{"compound": "RbLaO2", "space_group": "R-3m", "method": "DFT-PBEsol", "calculated band gap [eV]": 3.3}
{"compound": "Ti₂CaO₅", "space_group": "C2", "method": "DFT-PBEsol", "cell volume per atom [Å3/atom]": 12}